Sr3Ca3As4Bi2 [P-62m]; PET-OMAD-S+D3(BJ) (machine-learned potential) (remark: without LO-TO splitting); maximum zone-center phonon frequency (no LO-TO splitting) 230 1/cm